DFT results

formula & system & functional & remark & lowest unoccupied eigenvalue of the reacted slab, referenced to the vacuum level, with no gas-phase products present [eV] \\
\hline
H-terminated Si(110) (one H per surface Si atom) & etch step (*Si)(*SiH)2Si• + COF2(g) → (*Si)(*SiH)2SiF + COF(g) (the dangling bond taking F from COF2), cell area 1.25 nm² & r2SCAN+rVV10 & its k-points omit Γ, so the gap may be too wide & -3.37 \\